First-principles data

Task: estimate the RPBE//rev-vdW-DF2 result for CHC(a) → C2(a) + H(a) on the Mo(321) facet (remark: not checked against measurements).
Answer: ΔE_rxn (species adsorbed separately) -0.24 eV